Computed values

Ba₂AlTaO₆ (#123) by r²SCAN => calculated smallest valence-to-conduction band gap at the same k-point 1.698 eV